crystal & case & theory & remark & d(O–C) of the new bond in the product [Å] \\
\hline
amorphous SiO2 with 4.1 F per nm² & etch step (*O)SiF3 + CF4(g) → *OCF3 + SiF4(g) (CF4 breaking the last Si-O back bond; once the site has reacted with 1 HF), at the Si that starts bonded to F at 1.56, F at 1.57, F at 1.57 and O at 1.61 Å, whose 1.61 Å bond breaks, 1.45 nm² cell & r²SCAN+rVV10 & one patch of a glass that a learned potential made; one site of one small amorphous model; the surface is metastable, as it has a lower form & 1.35 \\